Calculated properties

Compound & Space group & System & Theory & Remark & Result \\
\hline
tetragonal Y$_{6}$AlSn & P4/mmm & in the unit cell of Sc$_{6}$AlSn & LDA & - & N(E) within ~0.2 eV of E$_{F}$ 0.986 states/eV per atom \\
orthorhombic HgSnSe & Cmme & under 3 GPa pressure & AM05 & - & N(E) within ~0.2 eV of E$_{F}$ 0.139 states/eV per atom \\
SrCu4As2 & R-3m & - & rev-vdW-DF2 & - & N(E) within ~0.2 eV of E$_{F}$ 0.216 states/eV per atom \\
cubic IrAg$_{7}$ & Fm$\bar{3}$m & ε$_{biax}$ = -1.5% in the (001) plane & r2SCAN & - & N(E) within ~0.2 eV of E$_{F}$ 0.355 states/eV per atom; energy difference ΔE with respect to the unstrained lattice 2.683 meV per atom; mean in-plane stress σ$_{∥}$ (positive = tensile) -1.741 GPa \\
rhombohedral Fe$_{5}$Co$_{3}$ & R32 & - & r2SCAN & - & N(E) within ~0.2 eV of E$_{F}$ 0.340 states/eV per atom; spin polarization P close to the Fermi level -26.39 %; largest on-site spin moment 2.897 Bohr magnetons \\
monoclinic MoAs$_{2}$ & C2/m & - & r2SCAN & - & N(E) within ~0.2 eV of E$_{F}$ 0.329 states/eV per atom; Hill shear modulus 94.96 GPa; Young's modulus E in the Hill approximation 235.2 GPa; polycrystalline Poisson's ratio ν (Hill average) 0.239; polycrystalline longitudinal sound velocity 5.877 km s⁻¹; polycrystalline transverse sound velocity 3.443 km s⁻¹ \\
tetragonal CaLaIr & I4mm & - & HISS+SOC & doubtful & N(E) within ~0.2 eV of E$_{F}$ 0.568 states/eV per atom; Fermi velocity averaged over the Fermi surface 2.071 10⁵ m/s \\
tetragonal LaAg$_{2}$Sn$_{2}$ & I4/mmm & - & SOGGA11 & - & N(E) within ~0.2 eV of E$_{F}$ 0.274 states/eV per atom \\
NbAu4 & I4/m & -1.6% uniaxial strain along [001] & vdW-DF-cx & - & N(E) within ~0.2 eV of E$_{F}$ 1.002 states/eV per atom; energy difference ΔE with respect to the unstrained lattice 1.393 meV per atom; uniaxial stress σ (positive in tension) -0.924 GPa \\
LaNiBi2 & P4/nmm & - & r2SCAN & - & N(E) within ~0.2 eV of E$_{F}$ 0.662 states/eV per atom \\
rhombohedral ordered SnS$_{0.2}$Se$_{0.4}$Te$_{0.4}$ & R3m & in the unit cell of Ge$_{5}$SSe$_{2}$Te$_{2}$ & PBEsol & - & N(E) within ~0.2 eV of E$_{F}$ 0.130 states/eV per atom \\
tetragonal LaFe$_{2}$Ge$_{2}$ & I4/mmm & uniaxial strain ε = -0.8% along [100] & r2SCAN+SOC & - & N(E) within ~0.2 eV of E$_{F}$ 0.714 states/eV per atom \\